DFT results

According to HISS, a Ta-on-Hf substitution neighboring a H interstitial in m-HfO₂ (total magnetization (μB): 0 for q = +2, 1 for q = +1, metastable minimum for q = +1) (remark: one charge is never the lowest (negative U); the pair isn't bound at some charges; such values missed their lab check) has a full width at half maximum of the emission band at 0 K for electron capture at charge +2 of 0.58 eV.
At the r2SCAN level, R3m InGaZnO₄ with W substituted for 4% of the Ga atoms (4.9×10²⁰ cm⁻³) (layered crystal, Ga and Zn never sharing a layer, neutral dopant supercell, cell not relaxed after doping (undoped r2SCAN lattice), 3m site, no spin-orbit) (remark: the same calculation in HSE06 missed its lab check; another form is close in energy, and other methods may prefer it) shows a calculated Δ(E_C − E_V) on doping for the host-like band edges of 0.020 eV.